formula; symmetry; system; functional; remark; highest zone-center phonon frequency [cm-1]
As2BaCrNi; I-4m2; +3.6% biaxial strain in the (100) plane, other dimensions held; DFT-r2SCAN; "doubtful; without LO-TO splitting"; 264